| crystal | system | functional | remark | reaction barrier with respect to the adsorbed reactant [eV] | E_TS relative to the separated reactants [eV] | overall barrier (largest rise from any state to a later one) [eV] |
|---|---|---|---|---|---|---|
| a-SiO2 carrying 1.4 free OH nm⁻² | ligand transfer O* + TaF5 → O-TaF4* + F*, which hands F to a top Si atom (originally bonded to 4 O), lateral cell area of 1.45 nm² | HSE06-D3(BJ)//r2SCAN+rVV10 | not checked against measurements; a higher saddle may lie on the way; a lower path may exist; one patch of a glass that a learned potential made; the barrier may be largely the molecule's release from another site; the site is in a strained three-membered ring; the surface is metastable, as it has a lower form | 1.14 | -0.17 | 1.14 |